With r²SCAN, we obtain for an O atom (bonded to 3 Ga; 1.74 Å from the defect) at interstitial H (charge -1; as a hydroxyl; nearest metals Ga at 2.4 Å, In at 2.6 Å, In at 2.7 Å, Ga at 2.7 Å and Ga at 2.9 Å) in low-density amorphous InGaZnO₄ (5.53 g/cm³) (remark: such values missed their lab check; a learned potential made the glass; metals trap two of the electrons, and in HSE06 such forms are almost never as stable as charge +1; the sign means little, as η is near 1) a C_Q(¹⁷O) of -4.58 MHz and an asymmetry η_Q of the quadrupole coupling tensor of 0.97.

With HSE06 on r2SCAN geometries, we obtain for an O atom (bonded to 1 In and 3 Zn; 2.67 Å from the defect) at an O vacancy holding two H (charge +2; as one H on metal and a hydroxyl; the missing O was bonded to 1 In and 3 Zn; nearest metals Zn at 1.8 Å, In at 2.0 Å, Zn at 2.4 Å, Zn at 2.4 Å and In at 3.6 Å) in a-In–Ga–Zn–O with cation ratio In:Ga:Zn = 5:1:6 (remark: such values missed their lab check; a learned potential made the glass; includes a lasting rearrangement of the glass; the sign means little, as η is near 1) a C_Q(¹⁷O) of -3.46 MHz.